DFT results

compound & symmetry & functional & crystallographic density Dx [g/cm^3] & atomization energy per atom [eV atom⁻¹] \\
\hline
PbF3 & P42/mcm & r²SCAN+rVV10 & 7.03 & 3.77 \\